DFT results

According to HSE06 ΔSCF on r²SCAN+rVV10 geometries, a Mo atom (in Cl3H2MoN; bonded to N and 3 Cl, and to O of the surface) of the adsorbed product of the step O-MoCl4* + NH3 → O-MoCl3(NH2)* + HCl (earlier: MoCl5 binds at O-H and loses Cl as HCl) on silanol-terminated SiO<sub>2</sub> (α-cristobalite, (101) face) with 4.9 single ≡Si–OH sites per nm² (θ = 0.61 nm⁻²) (remark: not checked against measurements; the product may have lower forms; about the mean of a spin-split line; functionals disagree widely; less sure for a transition metal in a compound) has a core-level Mo 3d5/2 binding-energy shift (relative to Mo bonded to 6 C in gaseous hexacarbonylmolybdenum) of 3.96 eV.